Computed values

Compound	Symmetry	Case	Functional	Remark	Minimum optical phonon frequency ω_min at the Γ point (imaginary modes negative) [cm⁻¹]
BN	P-6m2	+0.75% shear strain between [1-100] and [0001]	GFN1-xTB (tight binding)	doubtful: differences from other cells or methods may come from unequal k-meshes, smearings or other settings	11.56
Li2CuTeS3I	Cm	-	PET-MAD-S 1.6 (machine-learned potential)	-	69.07
AlSb	#166	2 GPa	r²SCAN	-	62.49
Zr2HfSe6	#71	-	MACE-MPA-0 (machine-learned potential)	-	33.23
SnPbTl2F6	#123	-	SevenNet-0 (machine-learned potential)	-	-135.2
ZrRbBr3	#194	-	PET-OMat-S (machine-learned potential)	-	-39.54
Fe4As	#215	-	PET-OMat-S (machine-learned potential)	-	-91.27
fluorite-type Ga2Pt	#225	-	RPBE	-	146.1
LiH2OCl	#63	+1.5% (100) biaxial strain, out-of-plane dimension fixed	GGA-PBE	-	83.20
ZrNbO4	#125	-	MACE-MPA-0 (machine-learned potential)	-	64.87
Heusler SnFe2Ti	-	(001) biaxial strain, ε = -1.6%	PET-OMat-S (machine-learned potential)	-	219.2
Ga3In2YSc3P9	#157	-	MACE-MPA-0 (machine-learned potential)	-	61.44